aqueous-phase oxidation by peroxyacetic acid of the Si-Si bond in silicon modeled as a Si(SiH<sub>3</sub>)F<sub>2</sub>-SiH<sub>3</sub> cluster (3 further explicit waters, etchant at 1 mol/L, multistep oxidation) was studied in PBE0-D3(BJ)/SMD//B3LYP-D4 (remark: this method missed its lab check; the change with temperature is unreliable), where its log10 of the reaction rate per bond in 1/s from the Eyring equation at 80 °C with 1 M etchant equals 4.5.

the N site occupied by O in a stack of amorphous HfO<sub>2</sub> between two TaN(001) contacts with an extra 4.8 O per nm² (4.4 Å inside the electrode from interface 1, at a site bonded to 6 Ta, 8.0×10¹³ per cm²) was studied in HSE06 (remark: one site in one model; only its sign was checked against measurements), where its ΔSBH for electrons (positive = increase in effective work function) equals 0.01 eV.